In3GaS4 in Cm was studied in r2SCAN+D3(BJ), where its mean Ga–neighbor distance (4 nearest neighbors) equals 2.430 Å and its mean In–neighbor distance (4 nearest neighbors) equals 2.567 Å. GaAlBAs3 in Pm was studied in HSE06, where its mean Ga–neighbor distance (4 nearest neighbors) equals 2.404 Å. Within HSE06, Mg4Ag2InGaS8 in Amm2 (remark: doubtful: two programs disagree under PBEsol) is found to have a mean Ga–neighbor distance (4 nearest neighbors) of 2.297 Å. Within r2SCAN+D3(BJ), AlGaTe₂ in Cm, monoclinic is found to have a mean Ga–neighbor distance (4 nearest neighbors) of 2.634 Å and a mean Al–neighbor distance (4 nearest neighbors) of 2.605 Å. Within r2SCAN, Ga₅AlP₄Sb₂ in Cm, monoclinic is found to have a mean Ga–neighbor distance (4 nearest neighbors) of 2.459 Å. Within r2SCAN, Sr₂Mg₂GaSn in P2₁/m, monoclinic is found to have a mean Ga–neighbor distance (4 nearest neighbors) of 2.881 Å.